Simulation summary

A Ga atom (bonded to 4 O; 3.03 Å from the defect) (the higher in coupling of 2 such) at an O vacancy (charge +2; the missing O was bonded to 1 In, 1 Ga and 1 Zn; nearest metals Zn at 2.3 Å, Zn at 2.8 Å, Ga at 3.0 Å, Ga at 3.0 Å and In at 3.2 Å) in a-InGaZnO4 obtained at a quenching rate of 3 K ps⁻¹ was studied in LAK on r²SCAN geometries (remark: such values missed their lab check; a learned potential made the glass), where its quadrupole coupling C_Q of ⁷¹Ga equals 24.5 MHz.
Within transition-state theory on ωB97M-V//r²SCAN+rVV10, dimethylbis(methylcyclopentadienyl)hafnium adsorbed on a full inhibitor layer of acetic acid (bound by AcOH + OH* → C2H3O2* + H2O; 3.4 per nm²), less one molecule per cell, on a-SiO2 slab with 4.1 surface OH per nm² (in-plane cell area 1.45 nm², pressure of the gas 10 Pa) (remark: not checked against measurements; one patch of a glass that a learned potential made; the slab has a lower form; with estimated vibrations) is found to have a log10 of the equilibrium fractional coverage by the intact molecule, ignoring reactions (250 °C) of -6.7.
the gas-phase reaction Ta(NtBu)Et3 → Ta(NtBu)Et2 + Et was studied in PBE0-D3(BJ), where its bond dissociation enthalpy at 298 K equals 299.9 kJ/mol and its reaction entropy at 298 K and 1 bar equals 176 J/(mol K).
Within DD-r²SCAN, the Mg–H complex (Mg(Hf)–H(i)) in ferroelectric orthorhombic hafnium dioxide (global-minimum configuration found for each charge state) (remark: the pair may not be bound; not checked against measurements) is found to have a lowest principal value of the elastic dipole (positive if it expands the crystal) (charge -3, Fermi level at the valence band top) of 1.1 eV, a middle principal value of the elastic dipole (positive if it expands the crystal) (charge -3, Fermi level at the valence band top) of 12.9 eV and a highest principal value of the elastic dipole (positive if it expands the crystal) (charge -3, Fermi level at the valence band top) of 16.0 eV.
Within TASK on r²SCAN geometries, Be-doped InAs (F-43m, 5.6×10²⁰ cm⁻³, 3.12% of In sites substituted) (periodic dopant array, charge state q = 0, cell fixed to the undoped r2SCAN+rVV10 lattice, no SOC) (remark: not checked against measurements) is found to have a band velocity relative to the undoped band's (corrected for the array's band folding, at the Fermi surface) of 0.97, a spectral weight kept by the unfolded band (at the Fermi surface) of 98 %, a share of the band on Be (at the Fermi surface) of 0.3 % and a share of the band on the replaced atom before doping (at the Fermi surface) of 0.8 %.
A surface O atom (bonded to 2 Al, and to Si of the adsorbate; 0.1 Å above the adsorbate-free surface's top heavy atom) beside reacted SiH4 (split into SiH3 (on O) and H (on Al)) on bare, unpassivated amorphous Al2O3 (θ = 0.90 nm⁻²) was studied in HSE06 ΔSCF on r²SCAN+rVV10 geometries (remark: its lab check passed, but had no case like this; one small patch, and a learned potential made the glass; other products may be lower), where its core-level O 1s binding energy (from the vacuum level of the adsorbate-free surface, calibrated to one measured line) equals 537.92 eV and its core-level O 1s binding-energy shift (relative to the substrate's own line) equals 1.09 eV.
bcc wolfram was studied in r²SCAN+SOC (remark: not checked against measurements), where its electron-phonon coupling constant λ equals 0.227, its transport electron-phonon coupling constant λ_tr equals 0.229 and its logarithmic average phonon energy ω_log equals 19.4 meV. Measurements on W (Im-3m) find an electron–phonon coupling constant of 0.25 (bcc).
clean bixbyite In2O3(111) (lateral cell area of 1.78 nm²) was studied in HSE06-D3(BJ)//r²SCAN+rVV10, where its highest occupied level of the slab (relative to vacuum) equals -7.19 eV and its lowest unoccupied level of the slab (relative to vacuum) equals -4.80 eV.
An O atom (neighbours Ga at 1.93 Å (which has 5 O), Ga at 1.94 Å (5 O), Zn at 2.04 Å (5 O), In at 2.16 Å (5 O)) in a-In–Ga–Zn–O with cation ratio In:Ga:Zn = 1:3:2 (melt-quench model no. 7, without defects) was studied in r2SCAN meta-GGA (remark: not checked against measurements; a learned potential made the glass), where its initial-state O 1s binding-energy shift (relative to its element's mean in the defect-free film) equals 0.29 eV.
Within rev-vdW-DF2, the reaction AlClF2* → AlClF* + F* on Al-terminated RuAl(100) (remark: this method puts whole depositions too far uphill) is found to have a reaction energy (each species adsorbed separately) of 0.75 eV.
The etch step (*Si)SiHF2 + HCl(g) → *SiH + SiHClF2(g) (HCl breaking the last Si-Si back bond) on H-Si(111) surface with each top Si atom singly terminated (periodic slab with a lateral area of 1.15 nm²) was studied in rev-vdW-DF2//r²SCAN+rVV10 (remark: not checked against measurements), where its adsorption energy before reaction (negative if bound) equals -0.20 eV, its reaction energy (from the separated reactants to the separated products) equals -0.74 eV, its reaction energy (from the separated reactants to the adsorbed products, before desorption) equals -0.93 eV and its desorption energy of the gaseous product equals 0.19 eV.
a shorted capacitor of polar (Pca21) Hf0.5Zr0.5O2 (111) between N-ended WN(0001) electrodes (6 cation planes thick, ordered alloy, NiAs-type WN strained to fit the film, abrupt single-domain model, polarization counted from cubic fluorite) was studied in LDA on r²SCAN+rVV10 geometries (remark: the same calculation in HSE06 missed its lab check; an electrode reconstructed), where its electron barrier (interface that the polarization points away from) equals 1.47 eV, its electron barrier (interface that the polarization points toward) equals 2.03 eV, its hole barrier (interface that the polarization points away from) equals 2.50 eV and its hole barrier (interface that the polarization points toward) equals 1.94 eV.
the reaction H2O(g) → OH(g) + H(g) was studied in ωB97M-V//ωB97X-D3(BJ) (remark: not checked against measurements), where its bond dissociation energy at 0 K equals 4.99 eV.
Within rev-vdW-DF2//r²SCAN+rVV10, the reaction Ru(tmm)(CO)3 → Ru(tmm)(CO)2* + CO (Ru(tmm)(CO)3 = tricarbonyl(trimethylenemethane)ruthenium) on TiN(111) capped by 1 ML O in the next-layer N positions, with one in three O bearing H (lateral cell area: 0.93 nm²) (remark: r2SCAN+rVV10 missed its lab check on barriers; a structure isn't fully relaxed; an approximate top, which may be no true saddle) is found to have an activation barrier (from the adsorbed state) of 1.80 eV and a transition-state energy (relative to the separated reactants) of 1.20 eV.
Within rev-vdW-DF2//r²SCAN+rVV10, the removal of one surface atom as MoF4(g) on F-covered Mo(110) at a coverage of 4.8 F atoms/nm², starting from the clean surface (lateral cell area of 0.84 nm²) (remark: not checked against measurements; an upper bound) is found to have a removal energy (at the easiest site found, with any ligands taken from the surface) of 7.28 eV.
polar orthorhombic (Pca21) Hf0.75Zr0.25O2 with Sc on 6.25% of the cation sites and compensating vacancies on 1.56% of the O sites (stress-free, one quasi-random Hf23Zr7Sc2O63 cell) was studied in HSE06 hybrid DFT (remark: not checked against measurements), where its calculated band gap (counting any defect levels) equals 5.15 eV.
Within r²SCAN+rVV10, Pca2₁ ZrO2 with 6.25% Er on cation sites, compensated by vacancies on 1.56% of O sites (film orientation (001), -2% biaxial strain, Zr30Er2O63 simulation cell, one quasi-random structure) (remark: not checked against measurements) is found to have a lattice constant a of 5.173 Å, a lattice constant b of 4.974 Å and a lattice constant c of 5.180 Å.
the reaction Ru(cyclo[CH2CHCHCHCHCH])(cymene)* → Ru(cymene)* + cyclo[CH2CHCHCHCHCH]* on Ru(10-11) (cymene: p-cymene) was studied in rev-vdW-DF2 (remark: this method missed its lab check; the barrier may be too low, as DFT didn't follow the whole path; the barrier may be far too high, as the path may not begin at the reactant's lowest pose), where its activation barrier from the adsorbed reactant equals 0.89 eV.
Within optB88-vdW//rev-vdW-DF2, tantalum disilicide (10-12) [#181] (outer planes as cut: Ta/Ta/Si/Si at depths of 0.0/0.4/0.5/0.8 Å) (remark: not checked against measurements; the surface reconstructs far from this termination) is found to have a work function of 4.31 eV. As measured, TaSi2 (P6222) has a work function of 4.71 eV (298 K).
NMe3 adsorbed on bare β-Mo2N(001) (not dissociated, surface concentration 0.69E14 cm-2) was studied in r²SCAN+rVV10 (remark: the surface is metastable, as it has a lower form), where its deformation energy of the surface equals 0.13 eV, its deformation energy of the adsorbate equals 0.06 eV, its interaction energy of the deformed adsorbate and surface equals -1.68 eV and its nonlocal dispersion term of the adsorption energy equals -0.46 eV.
Within a collision-limit estimate on ωB97M-V//PBE0-D3(BJ), the gas-phase reaction VCl3(SH) → VCl3 + SH (remark: not checked against measurements; unsure, as CCSD(T) disagrees) is found to have a log10 of an upper bound on the high-pressure rate constant in s⁻¹ (200 °C) of -4.3, a log10 of an upper bound on the high-pressure rate constant in s⁻¹ (300 °C) of -0.6 and a log10 of an upper bound on the high-pressure rate constant in s⁻¹ (400 °C) of 2.1.
Within r2SCAN meta-GGA, Mg/Ti co-substituted wurtzite AlN with cation-site fractions of 8.33% Mg and 8.33% Ti ((0001) layer biaxially strained by -1%, one quasi-random Al40Mg4Ti4N48 structure, one polar domain) (remark: not checked against measurements) is found to have a piezoelectric constant e33 of 1.54 C/m², a piezoelectric constant e31 of -0.63 C/m², a piezoelectric constant e15 of -0.32 C/m² and a piezoelectric constant e31,f of a clamped film of -1.15 C/m².
A Mn-on-Zn substitution (MnZn) in zincite (zinc monoxide) (charge +2, spin 3/2, about Cs symmetry, nucleus: Zn with 4 O at 1.94 to 2.13 Å, 3.28 Å from the atom with the most spin, mean of 3 alike) was studied in PBEsol on HSE06 geometries (remark: the isotropic part lacks core polarization), where its isotropic ⁶⁷Zn hyperfine coupling a equals 3.13 MHz and its axial ⁶⁷Zn hyperfine coupling b (A∥ = a + 2b) equals 0.28 MHz.
Within ωB97M-V without VV10//ωB97X-D3(BJ), gaseous SeO2Br (name: bromodioxoselenium) (remark: not checked against measurements) is found to have a mean static electronic polarizability of 9.36 Å³.